Calculations on Sr3La2UAs6 [C2/m] with r2SCAN+rVV10 yield a heat of formation of -1.4 eV atom⁻¹.
Calculations on Mo3Mn3Si2 [R32] with r2SCAN yield a heat of formation of -0.2 eV atom⁻¹.
With r2SCAN+rVV10, we obtain for Cs3TlCa2Cl9 [P-3m1] a heat of formation of -2.3 eV atom⁻¹.
With r2SCAN, we obtain for CaAl [Pbcm] a heat of formation of -0.3 eV atom⁻¹.
With r2SCAN, we obtain for CeAuAsO [P4/nmm] a heat of formation of -1.8 eV atom⁻¹.
With r2SCAN, we obtain for ZnSiTeO6 [P-31c] a heat of formation of -1.8 eV atom⁻¹.
Calculations on Sn5TeS4 [C2/m] with r2SCAN+rVV10 yield a heat of formation of -0.4 eV atom⁻¹.
Calculations on MnIrGe [P-62m] with r2SCAN yield a heat of formation of -0.4 eV atom⁻¹.
Calculations on BaCuGe [P213] with r2SCAN yield a heat of formation of -0.4 eV atom⁻¹.
With r2SCAN, we obtain for CaMn4In8 [I4/mmm] a heat of formation of -0.1 eV atom⁻¹.
Calculations on Rb2MgPu3O12 [R-3m] with r2SCAN yield a heat of formation of -2.5 eV atom⁻¹.
With r2SCAN+rVV10, we obtain for Ti(IO3)2F2 [P21] a heat of formation of -1.5 eV atom⁻¹.
Calculations on Mg2FeO3 [P-1] with r2SCAN+U yield a heat of formation of -2.5 eV atom⁻¹.
With r2SCAN+rVV10, we obtain for K4Y3USe8 [R-3m] a heat of formation of -1.9 eV atom⁻¹.
With r2SCAN+rVV10, we obtain for YICl [C2/m] a heat of formation of -1.9 eV atom⁻¹.
With r2SCAN, we obtain for Y3RhAu2Zn3 [P-62m] a heat of formation of -0.7 eV atom⁻¹.